Formula, Space group, Method, Result
Li3BN2, P21/c, r²SCAN, hole mass (at 3° from c) 1.6 m_e; hole mass (at 3° from the normal to the bc plane) 2.0 m_e; hole mass (along b) 9.8 m_e
La2MoO5, P4/m, r2SCAN+U, hole mass (along c) 1.4 m_e
ZnScVO4, C2/m, r2SCAN+U, hole mass (at 22° from [101]) 4.0 m_e; hole mass (at 13° from [10−1]) 9.9 m_e; hole mass (along b) 12 m_e
La2LuSbO7, Imma, r²SCAN, hole mass (along a) 0.63 m_e; hole mass (along b) 3.1 m_e; hole mass (along c) 6.9 m_e
KNa2P3O9, P-1, r²SCAN, hole mass (along [110]) 1.6 m_e
CrF3, R-3c, r2SCAN+U, hole mass (in the ab plane) 16 m_e; hole mass (along c) 10 m_e
K3ReH8, I-42m, r²SCAN, hole mass (in the ab plane) 7.0 m_e; hole mass (along c) 39 m_e
BaMnBiF, P4/nmm, r2SCAN+rVV10, hole mass (in the ab plane) 0.35 m_e
Sr2CuNpS5, Cmc21, r²SCAN, hole mass (along a) 1.3 m_e; hole mass (along c) 3.6 m_e; hole mass (along b) 8.5 m_e
BaCd2O3, Pmmn, r²SCAN, hole mass (along a) 0.49 m_e; hole mass (along c) 6.6 m_e; hole mass (along b) 6.8 m_e
Ba2In2O5, Pmm2, r²SCAN, hole mass (along b) 0.50 m_e; hole mass (along a) 0.73 m_e
Ba3(UO2)2(As2O7)(AsO4)2, C2/c, r²SCAN, hole mass (at 10° from [10−1]) 9.4 m_e; hole mass (along b) 36 m_e; hole mass (at 26° from [101]) 41 m_e
Ba2ScHO3, I4mm, r²SCAN, hole mass (in the ab plane) 2.1 m_e; hole mass (along c) 8.2 m_e
rhombohedral YOF, R-3m, r²SCAN, hole mass (in the ab plane) 1.9 m_e
KTlS3, Cmc21, r2SCAN+rVV10, hole mass (along b) 0.64 m_e; hole mass (along a) 1.1 m_e; hole mass (along c) 2.4 m_e
C4H5BK2O7, P2_12_12_1, r2SCAN+rVV10, hole mass (along b) 13 m_e; hole mass (along a) 22 m_e
NaCaLuH6, P-6, r²SCAN, hole mass (in the ab plane) 1.8 m_e; hole mass (along c) 1.7 m_e
Cs2NpO2(SO4)2, P21/c, r²SCAN, hole mass (along b) 44 m_e
CsTlAg2Br6, R3, r2SCAN+rVV10, hole mass (in the ab plane) 2.1 m_e; hole mass (along c) 0.84 m_e
C12H14MoO3Si, P-1, r2SCAN+rVV10, hole mass (at 9° from the normal to the ac plane) 24 m_e
Ba2MnScS5, Cmc2_1, r2SCAN+rVV10, hole mass (along a) 1.9 m_e; hole mass (along c) 15 m_e; hole mass (along b) 26 m_e
Nb(S2)(P2S6), Cmce, r2SCAN+rVV10, hole mass (along a) 9.7 m_e; hole mass (along b) 23 m_e
CaLa2SnO6, R3, r²SCAN, hole mass (in the ab plane) 1.5 m_e; hole mass (along c) 2.9 m_e
Ag3Mg2USe6, C2/m, r²SCAN, hole mass (at 8° from c) 0.64 m_e; hole mass (along b) 1.6 m_e; hole mass (at 8° from the normal to the bc plane) 1.8 m_e